Computed values

Task: estimate the r2SCAN+rVV10 result for KH$_2$ICl$_8$ (P-1, no. 2).
Answer: effective mass of electrons in the layer plane 1.0 m_0, m*$_{DOS}$ (electrons) 4.3 m_0, effective density of states in the conduction band at 300 K 2.2e+20 per cm³, CB1–CB2 separation 0.23 eV, effective mass (holes) 1.7 m_0 and hole eff. mass (in-plane) 2.1 m_0

Task: estimate the r2SCAN+rVV10 result for HgNbI6 (C2/m).
Answer: effective mass of electrons in the layer plane 1.4 m_0, m*$_{DOS}$ (electrons) 2.4 m_0, effective density of states in the conduction band at 300 K 9.2e+19 per cm³, energy difference from the first conduction band to the next with the same spin 0.09 eV, effective mass (holes) 0.92 m_0 and hole eff. mass (in-plane) 0.67 m_0

Task: estimate the r2SCAN+rVV10 result for BiNpBr$_6$ (C2/m, no. 12).
Answer: effective mass of electrons in the layer plane 0.58 m_0, m*$_{DOS}$ (electrons) 1.9 m_0, effective density of states in the conduction band at 300 K 6.4e+19 per cm³, energy difference from the first conduction band to the next with the same spin 0.14 eV, absolute energy difference between the majority- and minority-spin conduction band edges 0.21 eV and effective mass (holes) 1.7 m_0

Task: estimate the r2SCAN+U+rVV10 result for MnICl (P21/c).
Answer: effective mass of electrons in the layer plane 1.1 m_0, m*$_{DOS}$ (electrons) 4.8 m_0, effective density of states in the conduction band at 300 K 2.6e+20 per cm³, energy difference from the first conduction band to the next with the same spin 0.00 eV, effective mass (holes) 2.7 m_0 and hole eff. mass (in-plane) 1.8 m_0

Q: What does r2SCAN+rVV10 give for ordered SnTe$_{0.5}$Se$_{1.5}$ (Pm, no. 6)?
A: The effective mass of electrons in the layer plane is 0.35 m_0, the m*$_{DOS}$ (electrons) is 0.73 m_0, the effective density of states in the conduction band at 300 K is 1.6e+19 per cm³, the CB1–CB2 separation is 0.21 eV, the effective mass (holes) is 0.44 m_0 and the hole eff. mass (in-plane) is 0.33 m_0.

Q: What does r2SCAN+rVV10 give for SnTe2Se6 (C2/m)?
A: The effective mass of electrons in the layer plane is 0.21 m_0, the m*$_{DOS}$ (electrons) is 0.26 m_0, the effective density of states in the conduction band at 300 K is 3.3e+18 per cm³, the CB1–CB2 separation is 0.83 eV, the effective mass (holes) is 0.69 m_0 and the hole eff. mass (in-plane) is 0.54 m_0.

Task: estimate the r2SCAN+rVV10 result for CsP$_{15}$ (P-1, no. 2).
Answer: effective mass of electrons in the layer plane 0.97 m_0, m*$_{DOS}$ (electrons) 1.2 m_0, effective density of states in the conduction band at 300 K 3.4e+19 per cm³, CB1–CB2 separation 0.12 eV, effective mass (holes) 3.4 m_0 and hole eff. mass (in-plane) 2.7 m_0

Task: estimate the r2SCAN+rVV10 result for MnSbO$_2$At (P2$_1$/m, no. 11).
Answer: effective mass of electrons in the layer plane 1.4 m_0, m*$_{DOS}$ (electrons) 1.3 m_0, effective density of states in the conduction band at 300 K 3.6e+19 per cm³, energy difference from the first conduction band to the next with the same spin 0.17 eV, effective mass (holes) 0.77 m_0 and hole eff. mass (in-plane) 0.51 m_0

Task: estimate the r2SCAN+rVV10 result for LaYNBr$_3$ (C2/m, no. 12).
Answer: effective mass of electrons in the layer plane 1.8 m_0, m*$_{DOS}$ (electrons) 1.6 m_0, effective density of states in the conduction band at 300 K 5.3e+19 per cm³, CB1–CB2 separation 1.21 eV, effective mass (holes) 2.4 m_0 and hole eff. mass (in-plane) 1.6 m_0

Task: estimate the r2SCAN+rVV10 result for CaC$_8$O$_4$F$_4$·4H$_2$O (P2$_1$/m, no. 11).
Answer: effective mass of electrons in the layer plane 4.8 m_0, m*$_{DOS}$ (electrons) 8.0 m_0, effective density of states in the conduction band at 300 K 5.6e+20 per cm³, CB1–CB2 separation 0.00 eV, effective mass (holes) 15 m_0 and hole eff. mass (in-plane) 12 m_0

Task: estimate the r2SCAN+U+rVV10 result for FeCrO$_2$F$_2$ (Pmm2, no. 25).
Answer: effective mass of electrons in the layer plane 2.7 m_0, m*$_{DOS}$ (electrons) 11 m_0, effective density of states in the conduction band at 300 K 9.3e+20 per cm³, energy difference from the first conduction band to the next with the same spin 0.23 eV, effective mass (holes) 3.5 m_0 and hole eff. mass (in-plane) 2.3 m_0

Q: What does r2SCAN+U+rVV10 give for TiGe$_2$F$_8$ (C2/m, no. 12)?
A: The effective mass of electrons in the layer plane is 13 m_0, the m*$_{DOS}$ (electrons) is 18 m_0, the effective density of states in the conduction band at 300 K is 2e+21 per cm³, the CB1–CB2 separation is 0.00 eV, the effective mass (holes) is 2.1 m_0 and the hole eff. mass (in-plane) is 2.3 m_0.